DFT results

crystal, space group, functional, "calculated direct gap Eg,dir [eV]"
CaGaAlTe4, P4/nbm, DD-r2SCANH+SOC, 1.611
Na4BaAs2, No. 166, GW (G0W0 from PBEsol), 1.226
CdHgZn2Se4, P3m1, DD-r2SCANH, 1.306
NaAgO2, C2/m, SCAN, 1.396